DFT results

Q: What does RPBE on r2SCAN+rVV10 geometries give for t-ZrO2(100) (space group P42/nmc) between Ta-terminated TaN(111) electrodes in short circuit (thickness 8 cation planes, lattice fixed to that of the polar phase, pseudocubic notation, in-plane fourfold axis along the long axis of the polar phase, rocksalt TaN electrodes matched to the film, abrupt single-domain) (remark: not checked against measurements; an electrode reconstructed; a band edge may be pinned at the Fermi level; an electrode reconstructed in the reference capacitor)?
A: The areal interface-plus-field energy relative to the polar capacitor is -0.19 J/m2.